{"formula": "La8PdPt5", "sg": "I-4, no. 82", "xc": "DFT (r2SCAN)", "crystal density [g/cm3]": 9.48}
{"formula": "CsTlBr3", "sg": "R-3", "xc": "r2SCAN+rVV10", "crystal density [g/cm3]": 5.01}